Calculated properties

When a neutral Zn interstitial in ceria (CeO2) [Fm-3m] (24-atom cell) is calculated with PBEsol, the net spin moment of the cell is 1.968 μB and the largest spin moment on one atom is 0.334 μB.
We ran EAM (force field) on FeNi<sub>6</sub> [Immm, orthorhombic] and found that its bulk modulus is 169 GPa.
When CsCl-type RhIn is calculated with HSE06, the density of states within about 0.4 eV of the Fermi level is 0.399 states/eV per atom.
We ran HSE06 on a (110)-oriented surface of Ta<sub>2</sub>SnO<sub>6</sub> [C2/m, monoclinic] (10.6 Å slab) and found that its calculated smallest direct gap is 3.827 eV.